DFT results

According to PBEsol on HSE06 geometries, V_Ti in tetragonal strontium titanate (charge -3, spin 1/2, about C1 symmetry, nucleus: Sr with 12 O at 2.60 to 3.05 Å, 3.05 Å from the atom with the most spin, mean of 2 alike) (remark: this charge is never the stable one; some of the distortion may be the host's own) has a ⁸⁷Sr quadrupolar coupling constant CQ of 16.4 MHz and a Voronoi spin population of the atom of 0.000 electrons.